Computed values

We ran SevenNet-0+D3(BJ) (machine-learned potential) on cadmium indium aluminum oxide (CdInAlO4) [#160] and found that its C44 is 18.80 GPa, its ν (Hill average) is 0.404, its longitudinal sound velocity vl (polycrystalline) is 5.697 km/s, its transverse sound velocity vt of the polycrystalline aggregate is 2.287 km/s and its elastic Debye temperature θD is 332.4 K.